First-principles data

When one Kr atom in hydrogenated amorphous silicon carbonitride (SiCN:H) with 21% H (modelled as Si46N32C26H28) (at one cell's bottleneck, in a ring of 6 Si, 3 C and 3 N atoms, centred 0.7 Å from the nearest atom of the undisturbed glass, closest contact Kr to H 2.34 Å) is calculated with rev-vdW-DF2 on r²SCAN+rVV10 geometries (remark: not checked against measurements; the glass is a bond-switching model; bonds of the glass change; counted from a lower form of the glass), the energy barrier for diffusion along the easiest path through the glass (highest point minus lowest-energy site) is 5.48 eV.